Simulation summary

Q: What does PBEsol on r2SCAN+rVV10 geometries give for a freestanding HfO$_2$ membrane with (101) faces and 6 cation layers, derived from the tetragonal P42/nmc polymorph (hkl for a 3.6 × 3.6 × 5.2 Å cell, adsorbate-free, 2 Hf → Sm substitution + 1 O vacancy per 45 Å² cell, Sm in cation layer 1 from the surface) (remark: not checked against measurements; the doped film is only metastable)?
A: The solution energy (taking up bixbyite Sm2O3 and giving off monoclinic HfO2) is -0.983 eV per Sm and the vacuum-level step change ΔΔE_vac (doped minus undoped, dopant side minus opposite side) is -0.24 eV.